Crystal	Symmetry	Functional	Result
Cu5Zr	P6/mmm, hexagonal	r²SCAN	plasma energy 4.66 eV; rms electron group velocity at EF 3.45 ×10⁵ m/s; product of resistivity and mean free path 8.64 ×10⁻¹⁶ Ω m²; minimum plasma frequency 4.31 eV; maximum plasma energy ħω_p 5.27 eV; ρλ along the most favorable axis 7.01 ×10⁻¹⁶ Ω m²
Bi3Mg3La	P63/m, hexagonal	r2SCAN+rVV10	effective mass of electrons 0.67 mₑ
Bi2SnFr2	Ibam, orthorhombic	r2SCAN+rVV10	Vzz at the Fr nucleus 15.5 ×10²¹ V/m²; EFG asymmetry parameter η at the Fr site 0.42; Vzz at the Sn nucleus -0.89 ×10²¹ V/m²; EFG asymmetry parameter η at the Sn site 0.67; Vzz at the Bi nucleus -82.5 ×10²¹ V/m²; EFG asymmetry parameter η at the Bi site 0.48
Ga2Au6BaGe2	P-1, triclinic	r²SCAN	ρλ along the worst axis 28.2 ×10⁻¹⁶ Ω m²
Ru3Ba2O10	C2/m, monoclinic	r²SCAN	second-order elastic constant C11 66.3 GPa; second-order elastic constant C12 33.1 GPa; second-order elastic constant C13 48.2 GPa; second-order elastic constant C22 88.0 GPa; second-order elastic constant C23 84.2 GPa; second-order elastic constant C33 206 GPa
trigonal K2GeF6	-	r²SCAN	Vzz at the K nucleus 0.37 ×10²¹ V/m²; EFG asymmetry parameter η at the K site 0.00; absolute value of eQV_zz/h at the potassium nucleus 0.541 MHz; highest zero-field quadrupole resonance frequency of the K nuclei 0.270 MHz; Vzz at the Ge nucleus 0.96 ×10²¹ V/m²; EFG asymmetry parameter η at the Ge site 0.00
Mo6Ta	I4/mmm, tetragonal	r²SCAN	N(EF) 0.39 per eV per atom
K3Sb2	C2/c, monoclinic	r2SCAN+rVV10	spectral reflectance R(λ) at 450 nm 24 %; spectral reflectance R(λ) at 550 nm 17 %; spectral reflectance R(λ) at 633 nm 15 %; spectral reflectance R(λ) at 650 nm 15 %
RuTiZr	Imma, orthorhombic	r²SCAN	L* (CIELAB colour) 80; CIE 1976 a* coordinate 1; yellowness (b*) -1; chroma C* 1
GaRh5Ca2Ge2	P4/mbm, tetragonal	r²SCAN	real part of the dielectric constant at a wavelength of 633 nm 1.1; imaginary permittivity ε″ at 633 nm 22
Sr2SnSeS3	Ama2	r2SCAN+rVV10	band gap pressure coefficient 26.8 meV/GPa; calculated band gap volume deformation potential -0.89 eV; calculated volume deformation potential of the minimum direct band gap -1.02 eV; bulk modulus 33.0 GPa
BaCaSn6	P-6m2	r²SCAN	interband ε2 at 0.5 eV 70; interband ε2 at 0.75 eV 46; interband ε2 at 1 eV 29; interband ε2 at 1.25 eV 19; interband ε2 at 1.5 eV 23; interband ε2 at 2 eV 25
Ag2GaAl2	R-3m	r²SCAN	plasma energy 7.27 eV; rms electron group velocity at EF 11.6 ×10⁵ m/s; product of resistivity and mean free path 11.5 ×10⁻¹⁶ Ω m²; minimum plasma frequency 6.16 eV; maximum plasma energy ħω_p 7.76 eV; ρλ along the most favorable axis 10.5 ×10⁻¹⁶ Ω m²
U2Ta6O19	Cmcm	r2SCAN+U	shortest Ta–O bond length 1.91 Å; shortest U–O bond length 2.24 Å
MnAu12Zn3	P-6m2	r²SCAN	formation energy per atom -0.14 eV per atom
AlCuCoNb	F-43m, cubic	r²SCAN	mean Bader charge on niobium atoms 0.99 e; mean Bader charge on cobalt atoms -1.46 e; mean Bader charge on copper atoms -0.95 e; mean Bader charge on aluminum atoms 1.41 e